At the rev-vdW-DF2 level, ZrTa$_2$Nb$_3$N$_6$ in C2/m shows a calculated band gap of 0.00 eV.
According to PBE, Ti$_4$NbN$_5$ in C2/m has a shortest distance from Nb to its first shell of neighbours of 2.179 Å and a longest distance from Nb to its first shell of neighbours of 2.191 Å.
At the CHGNet 0.3.0 (machine-learned potential) level, VNbO$_4$ in Cmmm (at 4 gigapascals) shows a volume of 11.3 Å³ per atom.
According to r2SCAN, Mg$_5$ZnS$_6$ in C2/m has a volume of 17.3 Å³ per atom.